Ac1 Ag1 Sn1 (space group P6₃/mmc, no. 194) | linear response in r²SCAN | electron-phonon mass enhancement parameter λ at the r2SCAN level: 0.11
Na1 O3 S2 (space group C2, no. 5) | HSE06 | calculated minimum direct energy gap: 4.50 eV
Li2PbSe2 (space group P-3m1) | r²SCAN+rVV10 | Fröhlich electron–LO-phonon coupling constant α for the conduction band: 1.36 | E_b of the large electron polaron: 31.2 meV | Fröhlich α_h: 1.87 | E_b of the large hole polaron: 42.0 meV | average LO phonon energy: 22 meV | static dielectric constant ε_0 in the Fröhlich polaron model: 26.1
H6 K2 Ni1 (space group Fm3̄m, no. 225) | r²SCAN+rVV10 | heat of formation: -0.29 eV per atom
Ge1 Zr1 (space group Cmcm, no. 63) | phonons alone in PBEsol, at 300 K | electron mean free path at 300 K: 13.4 nm
La1 O2 Pb1 Y1 (space group C2/m, no. 12) | r²SCAN+rVV10 | volume per atom: 21.9 A^3/atom
Bi1 Nb1 O4 (space group C2, no. 5) | a switching path (energies and Berry phases in r²SCAN) | theoretical polarization switching field: 43.7 MV/cm
Ba1 O6 Ta1 V1 (space group Pc, no. 7) | r2SCAN | volume per atom: 13.2 A^3/atom
Bi1 H1 Mg1 Sr1 (space group R3̄m, no. 166), element: Sr | PBEsol, harmonic | PBEsol frequency of the lowest zone-center optical mode (imaginary given as negative): 52 cm^-1 | highest Γ-point phonon frequency without LO-TO splitting (PBEsol): 1078 cm^-1 | lowest phonon frequency at cell-doubling q-points (PBEsol, negative if imaginary): 28 cm^-1 | most negative phonon frequency (PBEsol, 0 if no imaginary modes): 0 cm^-1 | highest phonon frequency calculated with PBEsol: 1112 cm^-1 | average phonon frequency (PBEsol): 273 cm^-1
F2 H2 K2 Yb1 (space group I4/mmm, no. 139) | r²SCAN+rVV10 | heat of formation: -1.91 eV per atom
CsRbYF5 (space group C2221) | r2SCAN | net magnetic moment μ: 0.00 μB/atom
Ge2 P2 S6 (space group Pc, no. 7) | a fit to the RPA's screening (on r²SCAN's bands) | reciprocal screening length: 1.24 Å⁻¹